Simulation summary

| compound | symmetry | theory | remark | energy relative to the composition-weighted average of ScVO4 and LuVO4 in their I41/a forms [meV per atom] |
|---|---|---|---|---|
| lutetium scandium vanadium oxide (LuScV2O8) | I-4, #82 | sX-LDA | doubtful: it includes the strain energy of another functional's geometry | 8.000 |